Compound & Space group & Case & Method & Remark & Residual resistivity ρ_↑ of the spin channel parallel to the initial magnetic moments [μΩ cm] & ρ$_0$↓ (↓ = spin antiparallel to the starting moments) [μΩ cm] \\
\hline
Co & P6$_3$/mmc, no. 194 & randomly located nitrogen interstitial defects (N_i), concentration of 6.2 per 100 lattice sites, magnetic moments initialized parallel, no lattice vibrations, isotropic average & PBEsol + Kubo-Greenwood & not checked against measurements; functionals differ widely on it & 94 & 89 \\